Calculated properties

Crystal	Symmetry	Method	Result
LiCaNi2Ge2	P-3m1	r2SCAN	elongation of the equilibrium morphology 1.08; flatness of the equilibrium crystal shape 1; area fraction of the dominant facet family in the Wulff shape 40 %; average surface energy γ_avg of the Wulff particle 1.13 J/m^2; energy of formation for a particle 5 nanometres in size -0.384 eV per atom; sphericity of the Wulff shape 0.94
Bi3Sb	R3m	r2SCAN+rVV10	elongation of the equilibrium morphology 1